Simulation summary

thermal ALD of Ir on Ir(111) from Ir(C2H4)2Cp, then HI, then H2, doses: 10 Pa for 2 s then 100 Pa for 10 s then 100 Pa for 10 s, with 5 s purges
functional: a mean-field microkinetic model on rev-vdW-DF2 (worse than guessing on published processes)
remark: this model missed its lab check; the model has no sink for the precursor's carbon, so any that stays limits growth; no growth of Ir; that may be false, as this functional puts deposition too far uphill; not yet steady
net Ir loading per cycle at T = 100 °C: 0.016 atoms/nm²

thermal ALD of IrSi on Si-terminated IrSi(011) (axes b < a < c) from IrCl(CO)3, then SiCl4, then H2, doses: 10 Pa for 2 s then 100 Pa for 10 s then 100 Pa for 10 s, with 5 s purges
functional: a mean-field microkinetic model on r2SCAN+rVV10//rev-vdW-DF2 (worse than guessing on published processes)
remark: this model missed its lab check; growth from the precursor alone may be false; the model has no sink for the precursor's carbon, so any that stays limits growth; some by-products' volatility is assumed; saturation is unsure, as dense layers rebuild the surface; self-limited growth, off the film's composition
net Ir loading per cycle at T = 200 °C: 2.6 atoms/nm²
net Si loading per cycle at T = 200 °C: 0.00 atoms/nm²
net Ir loading per cycle at T = 300 °C: 6.4 atoms/nm²
net Si loading per cycle at T = 300 °C: 0.00 atoms/nm²
net Ir loading per cycle at T = 400 °C: 11 atoms/nm²
net Si loading per cycle at T = 400 °C: 0.00 atoms/nm²